Calculated properties

* InGaZnO$_4$ quenched into the amorphous state at 3 K ps⁻¹, In atom (bonded to 6 O; 3.36 Å from the defect) at interstitial H (charge -1; as H on metal; nearest metals Zn at 1.6 Å, In at 1.8 Å, In at 3.4 Å, In at 3.4 Å and Zn at 3.4 Å): r2SCAN meta-GGA (remark: such values missed their lab check, which had only other elements; a learned potential made the glass; usually not the lowest form at this charge; includes a lasting rearrangement of the glass; the sign means little, as η is near 1) ¹¹⁵In quadrupolar coupling constant C_Q -209 MHz, electric-field-gradient (EFG) asymmetry η 0.92